Calculated properties

[r2SCAN+rVV10] hydroxylated wurtzite ZnO(0001), with 5.6 bridging OH per nm², reaction O-H* + InMe3 → O-InMe2* + CH4 (first ligand exchange), 1.08 nm² cell (remark: the polar slab has an unscreened field): r(In-O), bond formed, in the product geometry = 2.10 Å